First-principles data

1. K2InBiCl6 (No. 146), neutral missing K atom (site 2 of 2), calculated in a cell of 30 atoms: r2SCAN meta-GGA average outward displacement of the defect's nearest neighbors 0.212 Å, largest host-atom relaxation distance 0.474 Å
2. TaCoCuAl (No. 99): r2SCAN meta-GGA mean density of states in a window of roughly ±0.4 eV centred on EF 0.595 states/eV per atom
3. wurtzite beryllia: r2SCAN meta-GGA median energy of optical transitions 15.29 eV
4. ScCoZn (No. 157), neutral missing Sc atom, calculated in a cell of 27 atoms: DFT (PBEsol) average outward displacement of the defect's nearest neighbors -0.350 Å, largest host-atom relaxation distance 2.593 Å
5. Ti4Ni3 (No. 148), W substitutional on Ti (site 1 of 3), sublattice concentration 1/16: DFT-LDA (remark: doubtful: it includes the strain energy of another functional's geometry) substitutional energy -0.30 eV
6. B1 lead(II) sulfide, Y substitutional on Pb, sublattice concentration 1/16: DFT (PBEsol) a 5.890 Å, average nearest-neighbor distance at the 6-coordinate dopant site 2.779 Å, volumetric strain based on volume per atom -0.707 %
7. BaCF (No. 12), N substitutional on C, sublattice concentration 1/8: r2SCAN+D4 substitutional energy -0.96 eV
8. delafossite cuprous aluminate (No. 166), W substitutional on Cu, sublattice concentration 1/16: HSE06 hybrid DFT calculated ε(lowest unoccupied) − ε(highest occupied) 1.417 eV, total spin magnetic moment of the cell 5 Bohr magnetons, max. atomic spin moment ms 3.013 Bohr magnetons
9. BaSr2O3 (No. 71), (1 0 0) face, 3.7 Å slab: HISS E_vac − E_CBM 0.89 eV
10. HfTaSi, (100) thin film, ≈11-Å-thick layer, indices in the ordered crystal's lattice basis: BEEF-vdW mean density of states in a window of roughly ±0.2 eV centred on EF 0.711 states/eV per atom
11. Ta3V3Si2 (R32): r2SCAN+SOC mean atomic volume 14.7 Å3/atom
12. Ir7In (No. 225), neutral missing Ir atom (next to 2 In and 10 Ir), Ir-rich case, periodic cell with 32 atoms: LAK (remark: doubtful: it includes the strain energy of another functional's geometry) energy of formation 0.92 eV
13. LaAu6 (No. 15): r2SCAN meta-GGA formation energy from the elements -0.49 eV per atom
14. NaInSb (No. 1), Te substitutional on Sb (8-fold site), sublattice concentration 1/12: vdW-DF3-opt2 (remark: doubtful: it includes the strain energy of another functional's geometry) substitutional energy -0.47 eV
15. ZrCoHg (No. 189): WC mean density of states in a window of roughly ±0.4 eV centred on EF 0.983 states/eV per atom, spin polarisation near the Fermi level -3.60 %
16. tetragonal iron disilicide, Ru substitutional on Fe, sublattice concentration 1/8: HSE06 hybrid DFT substitutional energy -1.21 eV
17. ζ′-Au5Sn: MS-B86bl mean density of states in a window of roughly ±0.4 eV centred on EF 0.283 states/eV per atom
18. Rb2HgO2 (No. 139), (1 1 0) face, 5.8 Å slab: r2SCAN meta-GGA surface formation energy 0.19 J/m^2
19. Ca3MgPd8 (No. 160), Hf substitutional on Ca (next to 3 Ca, 1 Mg and 12 Pd), sublattice concentration 1/12: MACE-MPA-0 (machine-learned potential) substitutional energy 0.61 eV
20. Ba3CaMg (No. 63), (0 0 1) face, 12.5 Å slab: DFT (PBEsol) mean density of states in a window of roughly ±0.2 eV centred on EF 1.611 states/eV per atom
21. YPSe4 (No. 2), isolated sheet, 2-layer stack: HSE06+D3(BJ) E_vac − E_CBM 4.30 eV
22. CsAgRuBr5Cl (No. 1): TASK max. atomic spin moment ms 1.366 Bohr magnetons
23. Cd5ZnS2Se4 (No. 157): HSE06 hybrid DFT calculated E_gap 1.88 eV
24. RbMgCrBr6, (11-20) film, about 10 Å thick: HSE06 hybrid DFT max. atomic spin moment ms 3.030 Bohr magnetons